4H-SiC, beryllium–sulfur defect pair (Be_{Si}–S_{C}), 4H polytype, charge +1, spin 1/2, on the hexagonal site of Si and the quasi-cubic site of C, about C1 symmetry, nucleus: Si with 4 C at 1.87 to 1.89 Å, 1.87 Å from the atom with the most spin, the lower in isotropic coupling's size of 2 such by PBEsol on HSE06 geometries (remark: the isotropic part lacks core polarization) → ²⁹Si isotropic hyperfine coupling constant 12.6 MHz, ²⁹Si anisotropic hyperfine parameter b (with A∥ = a + 2b) 0.22 MHz
Si-I, gold–gallium defect pair (Au_{Si}–Ga_{Si}), charge +1, spin 1/2, about Cs symmetry, nucleus: Si with 3 Si at 2.34 to 2.36 Å and 1 Au at 2.42 Å, with the most spin by PBEsol on HSE06 geometries (remark: the isotropic part lacks core polarization) → ²⁹Si isotropic hyperfine coupling constant -46.3 MHz, ²⁹Si anisotropic hyperfine parameter b (with A∥ = a + 2b) -20.9 MHz